Simulation summary

- Au4Ag3Sn2 in C2/m: HSE06 hybrid DFT (remark: doubtful: it includes the strain energy of another functional's geometry) formation energy -0.1 eV per atom
- HfPd2In in P4/mmm: HSE06 hybrid DFT (remark: doubtful: it includes the strain energy of another functional's geometry) formation energy -0.8 eV per atom
- scandium titanium nitride ScTiN in Pnma, No. 62: PET-OMat-S (machine-learned potential) formation energy -1.3 eV per atom
- CuZn3Ga in Cmcm: DFT-LDA formation energy 0.0 eV per atom
- intermetallic Ti$_3$NbCo$_8$Al$_4$ in Pm$\bar{3}$m, No. 221: MACE-MPA-0 (machine-learned potential) formation energy -0.6 eV per atom
- In8GaBi2 in Immm: DFT (PBEsol) formation energy 0.0 eV per atom
- Y3PSb2 in I4/mmm: r2SCAN-L (remark: doubtful: it includes the strain energy of another functional's geometry) formation energy -1.4 eV per atom
- intermetallic YGa$_3$ in R$\bar{3}$m, No. 166: vdW-DF3-opt2 (remark: doubtful: it includes the strain energy of another functional's geometry) formation energy -0.6 eV per atom